Calculated properties

## the reaction HCOOH* → COOH* + H* on Ru(10-15) precovered with 1.8 acac per nm², 1.69 nm² cell, acac: acetylacetonate
rev-vdW-DF2 results
remark: this method missed its lab check on clean surfaces' barriers; the clean surface was searched harder than the layer; the saddle is mainly another motion than the bond's breaking; the clean surface's value is doubtful; the clean surface's cell may differ in width
ΔETS relative to the clean surface (gas-phase reference for both): -0.23 eV

## rutile GeO2, O vacancy, total magnetization (μB): 1 for q = +1, 0 for q = 0
HSE06 results
remark: one charge is never the lowest (negative U); such energies were too low in their lab check
vertical optical emission energy, conduction band to defect, charge +1 before capture: 0.07 eV
vertical absorption energy for exciting an electron from the defect at charge 0 to the conduction band: 2.66 eV
photon energy of vertical emission on hole capture at charge 0, if radiative: 1.11 eV
E_abs for hole photoemission to the valence band from q = +1 (vertical): 3.70 eV

## F–Si(100)(2×1) with one Si–F bond per dimer atom, Cl atom (bonded to Si of the surface) of reacted ClF3 (split into Cl (on Si) and 3 × F (on Si)), adsorbed at an areal density of 0.85/nm²
HSE06 ΔSCF on r2SCAN+rVV10 geometries results
remark: not checked against measurements; other products may be lower
Cl 2p3/2 chemical shift referenced to the chlorine atom bonded to 3 F in the free ClF3 molecule: -7.36 eV

## rhombohedral Bi3SbTe6 (No. 166), W interstitial defect, ordered alloy
r2SCAN+rVV10 with HSE06 band edges results
remark: a lower state may be missing; a charge may not be stable; this method missed its lab check on levels
ZPL of the conduction-band-to-defect transition (initial charge state +3): 0.36 eV
reorganisation energy λ for electron capture by a centre of charge +3: 0.37 eV
mean phonon energy ħω for electron capture at q = +3: 5 meV
lower limit on the Huang–Rhys factor for electron capture by a center of charge +3: 81.0
classical activation energy for non-radiative electron capture by a centre of charge +3: 0.00 eV

## product adduct in the gas-phase ligand-exchange reaction of NbHF4 with AlH3 to give NbH2F3 and AlH2F, multiplicity = 1
r2SCAN-D4//ωB97X-D3(BJ) results
remark: not checked against measurements
H − H(separated reactants) at 298 K: -159.8 kJ/mol

## SiHI2 adsorbed on Si-terminated MnP-type RhSi(011) (axes b < a < c) precovered with 4.4 PF3 per nm², 1.58 nm² cell
rev-vdW-DF2 results
nearest surface Rh distance from adsorbate I: 2.76 Å
shortest bond between an Si atom of the adsorbate and an Si atom of the surface: 2.42 Å
length of the longest I-Si bond within the adsorbed species: 2.57 Å
intra-adsorbate Si–H bond length: 1.49 Å

## a free-standing (001) film of 6 cation layers cut from monoclinic (P21/c) Hf0.5Zr0.5O2, Hf and Zr in alternate planes, 2×1 cell, bare, doped with 1 Y for Hf and 1 interstitial H per 53 Å² cell, dopants in the second cation layer at the face with the lower vacuum level before doping
PBEsol on r2SCAN+rVV10 geometries results
remark: not checked against measurements; includes a move of the H to the surface
doping energy with bixbyite Y2O3 and H2O as reservoirs and monoclinic HfO2 as product phase: -0.857 eV per Y
change in vacuum level difference upon doping (initially higher-E_vac face minus initially lower-E_vac face): 1.32 eV

## aqueous [Fe(C3H2O4)3]³⁻ ion, octahedral, sextet, ligand bound by 6 carboxyl O; ligand, in any protonation state: malonate
B3LYP-D4/C-PCM with no outer waters results
E_ZPE: 427.2 kJ/mol
coordination number of the Fe center: 6

## amorphous indium gallium oxide with an atomic In:Ga ratio of 3:1, O atom (bonded to 3 In and 1 Ga; 2.70 Å from the defect) at an O vacancy holding one H (charge -1; as H on metal; the missing O was bonded to 3 In and 1 Ga; nearest metals Ga at 1.7 Å, In at 1.9 Å, In at 2.4 Å, In at 2.5 Å and In at 3.6 Å)
LAK on r2SCAN geometries results
remark: such values missed their lab check; a learned potential made the glass; it may ionize in a larger cell; metals trap two of the electrons, and in HSE06 such forms are almost never as stable as charge +1
oxygen-17 quadrupolar coupling C_Q: -2.42 MHz

## Pt atom dissolved interstitially in amorphous MoN, seeded in the largest open-volume sites and relaxed, site-averaged
PBEsol on r2SCAN geometries results
remark: the same calculation in r2SCAN missed its lab check; a learned potential made the glass; other atoms move most in some hops; single hops understate the barrier to diffusion
smallest single-jump activation barrier: 1.42 eV

## non-polar Pbcn phase of HfO2 with 6.25% of the cations replaced by Eu and 1.56% of the O sites vacant for charge compensation, zero external stress, random alloy modelled by one Hf30Eu2O63 SQS
HSE06 on r2SCAN+rVV10 geometries results
remark: not checked against measurements
energy above the polar orthorhombic phase (Pca2_1): 28.3 meV per formula unit

## 2-QL In2S3 film (α-In2Se3 prototype) with AcBbA–BcCaB stacking and a tetrahedral–tetrahedral interface, out-of-plane pressure of 2 GPa, stacking labeled bottom to top, anions in uppercase
rev-vdW-DF2 with spin-orbit coupling results
remark: not checked against measurements; a layer's own planes slip at some shifts, so it may keep its form only by symmetry
VB maximum at 0.29 of the Γ-to-M segment (upper vacuum level set to zero): -7.201 eV
proportion of the valence-band-edge state localised in layer 1 from the bottom: 98 %
proportion of the valence-band-edge state localised in layer 2 from the bottom: 2 %
CBM at Γ vs. vacuum (top surface): -6.294 eV
fraction of the CBM state localized on layer 1 from the bottom: 46 %
fraction of the CBM state localized on layer 2 from the bottom: 54 %